formula & symmetry & theory & result \\
\hline
K₃Nb₃O₆(BO₃)₂ & P31m & DFT-r2SCAN & average on-site harmonic force constant for potassium 39 N/m; average on-site harmonic force constant for niobium 491 N/m; average on-site harmonic force constant for boron 606 N/m; average on-site harmonic force constant for oxygen 268 N/m \\
La₅Y₃O₁₂ & I2₁2₁2₁ & DFT-r2SCAN & powder SHG coefficient 0.44 pm/V; largest nonlinear optical coefficient d with fundamental and second harmonic polarised in the same direction 0.60 pm/V; nonlinear optical Miller delta δM 0.017 pm/V \\